Simulation summary

## Ba2HfZrO6 [Fm-3m]
DFT (r2SCAN) results
ρ: 7.22 g cm⁻³
decomposition energy (negative if stable): 0 meV atom⁻¹
cohesive energy: 6.94 eV/atom

## ScAuSi [F-43m]
DFT (r2SCAN) results
ρ: 7.68 g cm⁻³
decomposition energy (negative if stable): 67 meV atom⁻¹
cohesive energy: 4.78 eV/atom

## NaPbLaSn(P2S6)2 [P1]
DFT (r2SCAN) results
ρ: 3.56 g cm⁻³
decomposition energy (negative if stable): 4 meV atom⁻¹
cohesive energy: 3.81 eV/atom

## Ti3Po2O10 [Pbcn]
DFT (r2SCAN) results
ρ: 6.76 g cm⁻³
decomposition energy (negative if stable): 11 meV atom⁻¹
cohesive energy: 5.54 eV/atom

## LiSr4CeZn4P7 [R3m]
DFT (r2SCAN) results
ρ: 4.29 g cm⁻³
cohesive energy: 3.52 eV/atom

## Mn3FePd6 [Cm]
DFT (r2SCAN) results
ρ: 9.73 g cm⁻³
decomposition energy (negative if stable): 34 meV atom⁻¹
cohesive energy: 4.27 eV/atom
Fermi-level density of states: 0.38 per eV per atom

## RaHfSe3 [P63/mmc]
r²SCAN+rVV10 results
ρ: 7.39 g cm⁻³
decomposition energy (negative if stable): -13 meV atom⁻¹
cohesive energy: 5.18 eV/atom

## Sc2NbMo2C4H [R3m]
DFT (PBEsol) results
ρ: 6.58 g cm⁻³
decomposition energy (negative if stable): 33 meV atom⁻¹
Fermi-level density of states: 0.31 per eV per atom

## TeO [P42/mmc]
DFT (r2SCAN) results
ρ: 6.34 g cm⁻³
decomposition energy (negative if stable): 594 meV atom⁻¹
cohesive energy: 2.75 eV/atom
Fermi-level density of states: 0.49 per eV per atom
experimental value: TeO (amorphous): density = 5.68 g/cm³

## HfOS [P213]
DFT (r2SCAN) results
ρ: 8.21 g cm⁻³
decomposition energy (negative if stable): -4 meV atom⁻¹
cohesive energy: 6.86 eV/atom

## CaTi2O4 [Cmcm]
DFT (r2SCAN) results
ρ: 4.44 g cm⁻³
decomposition energy (negative if stable): 32 meV atom⁻¹
cohesive energy: 6.49 eV/atom
Fermi-level density of states: 0.39 per eV per atom

## Y2Zn15Al2 [R-3m]
DFT (r2SCAN) results
ρ: 6.79 g cm⁻³
decomposition energy (negative if stable): 1 meV atom⁻¹
cohesive energy: 2.25 eV/atom
Fermi-level density of states: 0.17 per eV per atom

## NaCu3Hf2O6 [P63/mcm]
r²SCAN+U results
ρ: 6.77 g cm⁻³
decomposition energy (negative if stable): 30 meV atom⁻¹

## 2H-AgGaO2 [P63/mmc]
r²SCAN+rVV10 results
ρ: 7.35 g cm⁻³
decomposition energy (negative if stable): -67 meV atom⁻¹
cohesive energy: 4.44 eV/atom

## CuAu-type NaBi
r²SCAN+rVV10 results
ρ: 6.95 g cm⁻³
decomposition energy (negative if stable): -50 meV atom⁻¹
cohesive energy: 2.23 eV/atom
Fermi-level density of states: 0.32 per eV per atom
experimental value: density = 6.65 g/cm³ (X-ray)

## Cd17Ge2Te17 [Pmm2]
r²SCAN+rVV10 results
ρ: 5.74 g cm⁻³
decomposition energy (negative if stable): 43 meV atom⁻¹
cohesive energy: 2.48 eV/atom

## ScTi6C3 [R-3m]
DFT (r2SCAN) results
ρ: 4.29 g cm⁻³
decomposition energy (negative if stable): 33 meV atom⁻¹
cohesive energy: 6.13 eV/atom
Fermi-level density of states: 0.65 per eV per atom

## Zn2Pt3O8 [P4332]
DFT (r2SCAN) results
ρ: 9.19 g cm⁻³
decomposition energy (negative if stable): 80 meV atom⁻¹
cohesive energy: 4.16 eV/atom

## Ag3SnGe4P6 [Fmm2]
DFT (r2SCAN) results
ρ: 5.35 g cm⁻³
decomposition energy (negative if stable): 0 meV atom⁻¹
cohesive energy: 3.47 eV/atom

## Mn3FeCrS5 [P3m1]
DFT (r2SCAN) results
ρ: 4.38 g cm⁻³
decomposition energy (negative if stable): 106 meV atom⁻¹
cohesive energy: 4.16 eV/atom
Fermi-level density of states: 0.17 per eV per atom

## LaIr4Sn3Sb9 [R3]
r²SCAN+rVV10 results
ρ: 9.65 g cm⁻³
decomposition energy (negative if stable): -18 meV atom⁻¹
cohesive energy: 4.64 eV/atom

## SeO2 [R-3]
r²SCAN+rVV10 results
ρ: 4.20 g cm⁻³
cohesive energy: 3.51 eV/atom
experimental value: SeO2 (downeyite, P42/mbc): density = 4.15 g/cm³

## GeVO3 [R-3]
r²SCAN+U results
ρ: 5.62 g cm⁻³
decomposition energy (negative if stable): 81 meV atom⁻¹

## MgZr2N3 [Immm]
DFT (r2SCAN) results
ρ: 5.94 g cm⁻³
cohesive energy: 6.30 eV/atom
Fermi-level density of states: 0.197 per eV per atom